Computed values

compound; functional; remark; energy of substitutional F relative to the lowest-energy F configuration there [eV]; energy of the F_Cu–V_Cu pair relative to the most stable F state there [eV]; energy penalty for interstitial occupancy by F relative to its most stable state there [eV]
F diffusion along the Σ3(111)[1-10] symmetric tilt GB in fcc Cu; RPBE; the same calculation in r2SCAN missed its lab check; 0.00; 0.39; 0.82